Computed values

Crystal, Space group, Functional, Result
SiGe, "P-6m2, no. 187", MS2, V/N 21 Å3/atom
CdHfN2, P3m1, LDA+SOC, m_e* 0.21 m0
Ta2Fe3Mn, "R-3m, no. 166", r2SCAN+rVV10, formation energy per atom -0.1 eV/atom
PtPd2, "Cmcm, no. 63", hybrid DFT (HSE06), wavenumber of the lowest-lying optical phonon at the Brillouin zone centre (negative if imaginary) 108.1 cm-1
Cd2Hg2ZnSe5, "Cm, no. 8", PET-MAD-S 1.6 (machine-learned potential), B_0 50 GPa
Li2SrSnTeSe3, "Cm, no. 8", DFT (r2SCAN), m_e* 0.45 m0
Zn4Se3Te, Cm, DFT-PBEsol, formation energy per atom -0.6 eV/atom
MgNbGa2, "P4/mmm, no. 123", LAK, V/N 17 Å3/atom